Ca2MgTeO6 (C2/m)
functional: MACE-MPA-0+D3(BJ) (machine-learned potential)
cell volume per atom: 12 Å³/atom

TlAlK2I6 (R3, no. 146)
functional: DFT (LDA)
cell volume per atom: 39 Å³/atom